{"formula": "K8ScS4", "sg": "F-43m", "xc": "r2SCAN+rVV10", "average volume per atom [Å³ per atom]": 41.0}
{"formula": "Co2AlB2", "sg": "I4/mmm", "xc": "r²SCAN", "average volume per atom [Å³ per atom]": 9.1}